crystal, space group, functional, result
trigonal Pb₂GeSTe₂, "P3m1, #156", GGA-PBEsol, ΔEf -0.3 eV per atom
tetragonal Li₂HgSiTe₄, "I-42m, #121", r²SCAN, conduction-band effective mass 0.15 m_0
Sr2HfSnO6, Fm-3m, GW (G0W0@PBE), calculated band-gap energy 5.7 eV
orthorhombic NaYV₂O₆, "Pmn2₁, #31", r²SCAN, net magnetization 0.0 Bohr magnetons per atom